First-principles data

Compound, Space group, System, Functional, Solution energy of Rh relative to its pure element [eV], Solution energy of Rh at the solubility limit [eV], Misfit volume of Rh [Å³]
hafnium zirconium nitride (Hf5ZrN6), No. 12, isolated Rh solute atom, r²SCAN, 1.24, 1.76, 3.3
C49 TiSi2, Cmcm, dilute Rh solute, GGA-PBEsol, -0.91, 0.56, 1.7